{"compound": "rock-salt InSe", "space_group": "Fm-3m", "method": "r2SCAN+rVV10", "compression modulus [GPa]": 61, "lab value": "bulk modulus 51.2 GPa (rock-salt, high-pressure phase, equation of state extrapolated to zero pressure, powder XRD)"}